| crystal | symmetry | case | functional | remark | net magnetic moment [μB/atom] |
|---|---|---|---|---|---|
| Mn₈FeCoGa₂ | P-1 | - | PBEsol | doubtful | 0.4 |
| Fe₃Zn | Pm-3m | - | PBEsol | - | 1.7 |
| VPd₃ | Pm-3m | +0.8% (111) biaxial strain | SCAN+rVV10 | not the ground state; doubtful | 0.3 |
| Li₂MoOF₅ | Cm | - | PBEsol | - | 0.1 |